Calculated properties

compound; space group; system; functional; d_min(Ti–Cl) at peak stress (neighbor pairs of the unstrained lattice) [angstrom]; max. Ti-Cl interatomic distance at max. stress (zero-strain neighbor list) [angstrom]; d_min(Ti–N) at peak stress (neighbor pairs of the unstrained lattice) [angstrom]; max. Ti-N interatomic distance at max. stress (zero-strain neighbor list) [angstrom]
TiN; Fm3̄m; ordered alloy with Cl on 1 of 8 N sites, neutral Ti8N7Cl cell of symmetry Fm-3m, in tension along [100], other stresses relaxed; DFT (r2SCAN); 2.32; 2.90; 1.91; 2.56